Simulation summary

In5GaAs3Sb3 (space group Pmm2), +1.5% biaxial strain in the (100) plane by r²SCAN → maximum first-shell bond length around arsenic 2.703 Å, lattice strain Δd/d0 of the (100) planes -0.937 %
Y5Sn3 (space group P6_3/mcm) by LAK → density of states within about 0.4 eV of the Fermi energy 0.553 states/eV per atom
Mg5ZnSSe5 (space group R3) by LDA → elastic stiffness coefficient c13 41.15 GPa, elastic stiffness coefficient c33 79.42 GPa, elastic stiffness coefficient c44 14.68 GPa, Voigt-Reuss-Hill Poisson ratio ν_VRH 0.368, polycrystalline longitudinal sound velocity 4.710 km/s, transverse elastic wave velocity in the polycrystal 2.151 km/s
Sc2Al (space group P63/mmc) by optB88-vdW → density of states within about 0.2 eV of the Fermi energy 1.362 states/eV per atom
In2ZrC (space group P6_3/mmc) by LDA (remark: without LO-TO splitting) → ω_max(Γ) 397 cm-1
Heusler-type trimanganese silicide, -0.5% biaxial strain in the (001) plane by PBEsol (remark: doubtful) → theoretical density 7.464 g/cc, nearest-neighbor distance averaged over all atoms 2.407 Å, minimum first-shell distance around Si 2.407 Å, maximum first-shell bond length around silicon 2.407 Å, lattice strain Δd/d0 of the (001) planes 0.572 % [experimental value: unstrained Mn3Si (cubic, Fm-3m): density = 6.6 g/cm³]
Pb3CdSeTe3 (space group Cm), +3% biaxial strain in the (001) plane, other dimensions held by GFN1-xTB (tight binding) → energy relative to the unstrained structure 24.76 meV/atom, avg. in-plane stress (+ = tension) 4.122 GPa
HgZn6Se7 (space group R3m) by r²SCAN+SOC → calculated Eg 0.7 eV
Ta5C3P2 (space group R-3m), +1.5% uniaxial strain along [0001] by r²SCAN → lattice parameter a 3.216 Å, c-axis lattice parameter 43.40 Å, theoretical density 12.85 g/cc, nearest-neighbor distance averaged over all atoms 2.293 Å, minimum first-shell distance around P 2.551 Å, maximum first-shell bond length around phosphorus 2.562 Å
MgZn3C4N8 (space group R-3m) by PET-MAD-S 1.6 (machine-learned potential) → Hill-averaged shear modulus GH 38.91 GPa, modulus of elasticity (Hill average) 104.8 GPa, elastic stiffness coefficient c11 148.3 GPa, elastic stiffness coefficient c12 61.61 GPa, elastic stiffness coefficient c13 80.34 GPa, elastic stiffness coefficient c33 378.2 GPa
C8H8O2Te2 (space group P-1), at 3 GPa by r²SCAN+D3(BJ) → maximum first-shell bond length around oxygen 1.253 Å, volumetric strain -15.20 %
ReMn2Ga (space group Fm-3m) by r²SCAN+rVV10 → formation energy per atom 0.1 eV/atom
NaBaAgHfS4 (space group I-4) by HSE06 → mean atomic volume 26 A^3/atom
CaFeIrGe2 (space group F222), F222 order by PBEsol (remark: doubtful: it relaxed to a cell whose proportions differ from the given one's by over 8%) → mean atomic volume 17 A^3/atom
Sc3Fe2Ru6Ni (space group R-3m) by r²SCAN → density of states within about 0.4 eV of the Fermi energy 0.996 states/eV per atom, electron spin polarization in an energy window around EF -25.48 %, largest single-site spin moment (m_max) 2.834 Bohr magnetons
Mo3Pt5 (space group Pmm2), +3.6% uniaxial strain along [100] by MEAM (force field) → energy relative to the unstrained structure 7.158 meV/atom, tension-positive uniaxial stress 4.187 GPa
Mg2AgAlTe4 (space group I-42m), -1% biaxial strain in the (100) plane by BEEF-vdW → effective mass of electrons 0.15 m_0
silver tetrathioarsenate (space group Pmn2_1), +2% biaxial strain in the (100) plane by r²SCAN → calculated Eg 0.7 eV
RuNi2Al3 (space group P-3m1), +0.75% biaxial strain in the (11-20) plane by PBEsol+DMFT → maximum long-time d-shell magnetic moment in the paramagnetic phase 0.097 Bohr magnetons, maximum instantaneous local moment of a d shell 1.354 Bohr magnetons, QP mass enhancement 1.197
BaNb6O16 (space group Amm2) by r²SCAN → formation energy per atom -3.0 eV/atom
La2Cu2AlInGa4 (space group Pmm2), +1.5% biaxial strain in the (100) plane by vdW-DF-C09 → calculated Eg 0.0 eV
Ga3Al5PAs7 (space group Pm), -0.8% uniaxial strain along [001] by PBEsol → mean atomic volume 22 A^3/atom
Ta3Nb2CrC6 (space group P3m1), -3% uniaxial strain along [1-100] by MS-PBEl → calculated Eg 0.0 eV
silver thioaluminate (space group Pna2_1), +3% uniaxial strain along [001], other dimensions held by r²SCAN → energy relative to the unstrained structure 7.023 meV/atom, tension-positive uniaxial stress 3.475 GPa